Computed values

crystal  space group  functional  result
Ti2Ru3As2  R3m  r2SCAN  mean Ti Bader volume 9.7 Å3; mean Ru Bader volume 16.8 Å3; mean As Bader volume 17.7 Å3
FeSrP  P4/nmm  r2SCAN+rVV10  mean Sr Bader volume 28.6 Å3; mean Fe Bader volume 11.8 Å3; mean P Bader volume 26.5 Å3
54R-ZnS  R3m  r2SCAN  mean Zn Bader volume 13.1 Å3; mean S Bader volume 26.0 Å3
HgK2SiS4  C2  r2SCAN+rVV10  mean K Bader volume 20.8 Å3; mean Hg Bader volume 25.2 Å3; mean Si Bader volume 6.0 Å3; mean S Bader volume 32.1 Å3